Computed values

Q: What does OFR2 give for Au-site Ag (Ag_Au) in CuAuYMg [#216] (substitution level 1/8)?
A: The density of states within about 0.4 eV of the Fermi level is 0.604 states/eV per atom.

Q: What does r²SCAN give for the (001) surface of La3IrPt [C2/m] (9.4 Å film)?
A: The work function is 2.61 eV.

Task: estimate the GGA-PBEsol result for Cr substituting for Hg in Cu2HgSnTe4 [I-42m] (1 in 4) (remark: doubtful: the moment doesn't fit the electron count, so bands are partly filled on this k-mesh).
Answer: net spin moment of the cell 3.898 μB and largest spin moment on one atom 3.570 μB

Q: What does HSE06 give for the scheelite-type VLuO4(101) surface [#88] (9.0 Å thin film)?
A: The surface energy is 0.94 J/m².

Task: estimate the HSE06 result for Tl-site In (In_Tl) (6-fold site) in Tl3Cs2Br5 [#12] (substitution level 1/9).
Answer: theoretical widest gap near the Fermi level 3.359 eV and theoretical gap between filled and empty levels 3.359 eV

Task: estimate the GGA-PBEsol result for the VTi2HfO8(001) surface [#71] (9.9 Å thin film).
Answer: surface energy 0.85 J/m²

Task: estimate the GGA-PBEsol result for the Zr3C2(11-20) surface [#166] (6.6 Å thin film).
Answer: density of states within about 0.2 eV of the Fermi level 0.805 states/eV per atom

Task: estimate the GGA-PBEsol result for the neutral Pt vacancy (V_Pt) (12-fold site) in Pt5CaSb [#2] (supercell size: 42 atoms, reference: pure elements).
Answer: formation energy 0.61 eV